Simulation summary

Calculations on Cd6SSe2Te3 in Cm with GGA-PBEsol (remark: doubtful: it includes the strain energy of another functional's geometry) yield a formation energy of -0.4 eV per atom.

With GGA-PBE, we obtain for KPtS6I in P-31c (remark: doubtful: it includes the strain energy of another functional's geometry) a formation energy of 0.1 eV per atom.

With LDA, we obtain for MgSnO2 (magnesium tin oxide) in P4mm (remark: doubtful: it includes the strain energy of another functional's geometry) a formation energy of -2.0 eV per atom.

With rev-vdW-DF2, we obtain for TaMoS2Te2 in P-6m2 a formation energy of -0.6 eV per atom.